Calculated properties

r²SCAN on HSE06 geometries gives the Mg-Mg pair (MgIn–MgIn) in bixbyite In2O3 (charge -1, spin 1/2, on the In site with 6 O at a mean 2.18 Å and the In site with 6 O at a mean 2.19 Å, about C1 symmetry, nucleus: In with 6 O at 2.14 to 2.24 Å, 4.69 Å from the atom with the most spin) (remark: this charge is never the stable one; the isotropic part lacks core polarization) a Fermi contact hyperfine parameter a of ¹¹⁵In of -54.0 MHz and a ¹¹⁵In dipolar hyperfine coupling T (A∥ = A_iso + 2T) of 3.08 MHz.